## GaMe3 adsorbed on bare diamond(100), with symmetric dimers (2×1), molecularly adsorbed at 0.99 per nm²
r2SCAN+rVV10 results
remark: partly dissociated, with a bond stretched by over 18%; at best metastable, as a reacted form is lower in r2SCAN+rVV10
shortest bond from adsorbate Ga to surface C: 2.17 Å
shortest bond from adsorbate C to surface C: 1.56 Å
largest change in Ga-C bond length on adsorption: 0.373 Å